BeGeSb2 [I-42d], (110) surface, 10.3 Å film / HISS / EA: 4.57 eV
LaI3 [Cmcm], isolated sheet, 3L / LDA / EA: 4.37 eV
Sn4CdSe5 (110) surface [I4/m], film 13.2 angstroms in thickness / r²SCAN / EA: 3.76 eV
Li2H6PtO6 [P-3], isolated sheet, 2L / TASK / EA: 0.76 eV
Sn2HfS6 [C2/m], isolated sheet, number of layers: 1 / HSE06@PBE / EA: 5.27 eV
AuAg3Se2 (10-10) surface [R32], film 8.4 angstroms in thickness / r²SCAN / EA: 4.83 eV
MgZn4S3Te2 [R3m], (11-20) surface, 6.0 Å film / HSE03 / EA: 3.21 eV
CaCsSbBr6 (11-20) surface [P312], film 3.7 angstroms in thickness / GGA-PBEsol / EA: 4.05 eV
Ag2GaBS4 [I-4], (100) surface, 8.2 Å film / HISS / EA: 3.63 eV
Ga2InAs2Sb (010) surface [Cm], film 10.5 angstroms in thickness / r²SCAN / EA: 3.97 eV
Sr2PbO4-type Mn2GeO4 (010) surface, film 13.9 angstroms in thickness / r²SCAN+rVV10 (remark: not the ground state) / EA: 3.71 eV
SrSnS2 [Cm], (010) surface, 5.9 Å film / LDA / EA: 2.47 eV